First-principles data

Formula, Symmetry, Theory, Result
MgNiIn, Fddd, DFT (r2SCAN), average volume of magnesium atoms by Bader partitioning 7.0 Å^3; average volume of nickel atoms by Bader partitioning 21.3 Å^3; average volume of indium atoms by Bader partitioning 23.2 Å^3
C24H22Mn3N28, C2, r2SCAN+rVV10, average volume of manganese atoms by Bader partitioning 10.1 Å^3; average volume of carbon atoms by Bader partitioning 10.4 Å^3; average volume of nitrogen atoms by Bader partitioning 14.2 Å^3; average volume of hydrogen atoms by Bader partitioning 5.5 Å^3
Rb2LiHgCl5, Cmc21, r2SCAN+rVV10, average volume of rubidium atoms by Bader partitioning 27.1 Å^3; average volume of lithium atoms by Bader partitioning 3.7 Å^3; average volume of mercury atoms by Bader partitioning 20.4 Å^3; average volume of chlorine atoms by Bader partitioning 33.8 Å^3
AlB2-type ytterbium disilicide, -, DFT (r2SCAN), average volume of ytterbium atoms by Bader partitioning 15.4 Å^3; average volume of silicon atoms by Bader partitioning 19.7 Å^3
C17H15BrO, P-1, r2SCAN+rVV10, average volume of carbon atoms by Bader partitioning 10.3 Å^3; average volume of hydrogen atoms by Bader partitioning 6.4 Å^3; average volume of oxygen atoms by Bader partitioning 17.9 Å^3; average volume of bromine atoms by Bader partitioning 35.1 Å^3
YPd4In6, I-42m, DFT (r2SCAN), average volume of yttrium atoms by Bader partitioning 18.0 Å^3; average volume of palladium atoms by Bader partitioning 21.4 Å^3; average volume of indium atoms by Bader partitioning 22.8 Å^3
Rb2Ag2HgCl6, R-3m, r2SCAN+rVV10, average volume of rubidium atoms by Bader partitioning 31.9 Å^3; average volume of silver atoms by Bader partitioning 23.3 Å^3; average volume of mercury atoms by Bader partitioning 19.6 Å^3; average volume of chlorine atoms by Bader partitioning 32.7 Å^3
Bi5Rh2O12, C2/m, DFT (r2SCAN), average volume of bismuth atoms by Bader partitioning 17.3 Å^3; average volume of rhodium atoms by Bader partitioning 10.9 Å^3; average volume of oxygen atoms by Bader partitioning 13.3 Å^3
C15 lanthanum dialuminide, -, DFT (r2SCAN), average volume of lanthanum atoms by Bader partitioning 23.6 Å^3; average volume of aluminum atoms by Bader partitioning 21.8 Å^3
NiSi2P3, Imm2, DFT (r2SCAN), average volume of nickel atoms by Bader partitioning 13.6 Å^3; average volume of silicon atoms by Bader partitioning 9.0 Å^3; average volume of phosphorus atoms by Bader partitioning 23.7 Å^3
Ra2CeAg5S6, C2/m, DFT (r2SCAN), average volume of silver atoms by Bader partitioning 20.2 Å^3; average volume of radium atoms by Bader partitioning 30.0 Å^3; average volume of cerium atoms by Bader partitioning 20.3 Å^3; average volume of sulfur atoms by Bader partitioning 27.0 Å^3
Cs3GdF6, I4/m, DFT (r2SCAN), average volume of cesium atoms by Bader partitioning 37.6 Å^3; average volume of gadolinium atoms by Bader partitioning 14.6 Å^3; average volume of fluorine atoms by Bader partitioning 18.7 Å^3